First-principles data

Calculations on a free-standing (100) film of 6 cation layers cut from monoclinic (P21/c) Hf0.5Zr0.5O2 (Hf and Zr in alternate planes, with 2 HF taken up on each face per 27 Å² cell) with r2SCAN+rVV10 (remark: not checked against measurements) yield a bond length averaged over cation layer 1 as counted from each of the two surfaces of 2.113 Å, a bond length averaged over cation layer 2 as counted from each of the two surfaces of 2.136 Å and a bond length averaged over cation layer 3 as counted from each of the two surfaces of 2.134 Å. With r2SCAN+rVV10, we obtain for a free-standing (100) film of 5 cation layers cut from tetragonal (P42/nmc) HfO2 (indexed on a 3.6 × 3.6 × 5.2 Å cell, bare) (remark: not checked against measurements) a bond length averaged over cation layer 1 as counted from each of the two surfaces of 2.112 Å, a bond length averaged over cation layer 2 as counted from each of the two surfaces of 2.164 Å and a bond length averaged over cation layer 3 as counted from each of the two surfaces of 2.121 Å. Calculations on a polar o-phase (Pca21) ZrO₂ (001) film with 8 layers of metal ions and vacuum on both sides (P ∥ c, 1×2 cell, 1 O²⁻ moved (P− face → P+ face) per 53 Å²) with r2SCAN+rVV10 (remark: not checked against measurements) yield a ⟨d_bond⟩ in cation layer 1 from the P+ face of 2.051 Å, a ⟨d_bond⟩ in cation layer 2 from the P+ face of 2.139 Å, a ⟨d_bond⟩ in cation layer 3 from the P+ face of 2.155 Å, a ⟨d_bond⟩ in cation layer 4 from the P+ face of 2.149 Å, a ⟨d_bond⟩ in cation layer 5 from the P+ face of 2.149 Å and a ⟨d_bond⟩ in cation layer 6 from the P+ face of 2.148 Å.